Calculated properties

Task: estimate the r2SCAN result for an Al vacancy near the interface of Si3N4 on the polar faces of Al0.25Ga0.75N (5.8 Å into the Al0.25Ga0.75N from interface 1, the metal face, (0001), of Al0.25Ga0.75N against Si3N4, at a site bonded to 4 N) (remark: one site in one model; the defect moves or rebonds away from this site; the same calculation in HSE06 missed its lab check).
Answer: trap energy ET − EV for the +3/0 transition, with respect to the Al₀.₂₅Ga₀.₇₅N valence band 0.34 eV